DFT results

| crystal | space group | case | method | remark | isotropic ²⁹Si hyperfine coupling a [MHz] | axial ²⁹Si hyperfine coupling b (A∥ = a + 2b) [MHz] |
|---|---|---|---|---|---|---|
| β-silicon nitride | - | Ta interstitial defect, charge +2, spin 3/2, about S6 symmetry, nucleus: Si with 4 N at 1.73 to 1.74 Å, 5.76 Å from the atom with the most spin, mean of 6 alike | r2SCAN on HSE06 geometries | the isotropic part lacks core polarization | -0.38 | -0.11 |
| 4H-SiC | P63mc | interstitial N, 4H polytype, charge 0, spin 1/2, about Cs symmetry, nucleus: Si with 1 N at 1.71 Å and 3 C at 1.84 to 1.91 Å, 2.52 Å from the atom with the most spin, mean of 2 alike | DD-PBE0 on HSE06 geometries | the isotropic part lacks core polarization | -76.2 | -4.43 |